First-principles data

potassium beryllium oxide K2BeO2 (#14), (010) facet, 11.5 Å thick film; HLE16; ionization potential: 4.13 eV
Co2Ni3 intermetallic (#139), (110) facet, 5.2 Å thick film; WC (remark: doubtful: it includes the strain energy of another functional's geometry); surface energy: 3.19 J/m²
nickel indium bismuth antimonide Ni6In2BiSb (#187), neutral interstitial carbon, 30-atom supercell; r²SCAN+SOC; density of states within about 0.4 eV of the Fermi level: 0.538 states/eV per atom
NbMoSe3Te (Pmn21), sheet, 1 layer; rVV10; density of states within about 0.2 eV of the Fermi level: 0.914 states/eV per atom
potassium sodium zinc oxide KNaZnO2 (#15), (001) facet, 6.7 Å thick film; HSE12; electron affinity: 1.52 eV
B7P2As3Sb2 (#160), nickel replacing boron (next to 1 As and 3 P), substitution level 1/28; DFT (PBEsol); substitution energy: 0.82 eV
La4AuAg2Ga intermetallic (#166); PET-OMAD-S (machine-learned potential); elastic constant C44: 7.57 GPa; Poisson's ratio (Hill average): 0.439; longitudinal speed of sound in a polycrystal: 2.901 km/s; transverse speed of sound in a polycrystal: 0.954 km/s; elastic Debye temperature: 108.9 K
MgH4O2I2 (#12); hybrid DFT (HSE06); calculated widest gap near the Fermi level: 4.828 eV; calculated gap between filled and empty levels: 4.828 eV
molybdenum phosphide MoP (#156), magnesium replacing molybdenum, substitution level 1/18; DFT (PBEsol); density of states within about 0.4 eV of the Fermi level: 0.392 states/eV per atom
V5Ru6Zn intermetallic (#65), (010) facet, 6.3 Å thick film; HISS (remark: doubtful: it includes the strain energy of another functional's geometry); surface energy: 3.27 J/m²
calcium gold germanide Ca3Au4Ge2 (#12); DFT (PBEsol); bulk modulus: 69 GPa
lanthanum yttrium oxide LaYO4 (#8); DFT (r2SCAN); lattice constant a: 6.660 Å; lattice constant b: 3.981 Å; lattice constant c: 6.462 Å; density: 5.712 g/cm³; mean distance to the nearest neighbour: 2.027 Å; β of the conventional cell: 98.01 °
MgPtGa3 intermetallic (#107), lithium replacing magnesium, dopant: Li, 20%; DFT (r2SCAN); density of states within about 0.4 eV of the Fermi level: 0.352 states/eV per atom
scandium platinum selenide Sc6PtSe2 (#189), neutral platinum on the scandium site (4-fold site), relative to the pure elements, supercell of 27 atoms; DFT (PBEsol); formation energy: -0.70 eV
AgAlSiTe4 (I-4); DD-r²SCANH; calculated band gap: 2.02 eV
Tl2GeF6(11-20) slab (#164), 11.6 Å thick film; DFT (PBEsol); surface energy: 0.19 J/m²